compound; case; method; remark; ¹¹⁵In isotropic hyperfine constant [MHz]; axial component of the ¹¹⁵In hyperfine tensor, (A∥ − a_iso)/2 [MHz]
c-In₂O₃; point defect Ir_In, charge +3, spin 3/2, on the In site with 6 O at a mean 2.18 Å, about S6 symmetry, nucleus: In with 6 O at 2.16 to 2.24 Å, 5.08 Å from the atom with the most spin, mean of 6 alike; r2SCAN on HSE06 geometries; the isotropic part lacks core polarization; -4.75; 0.10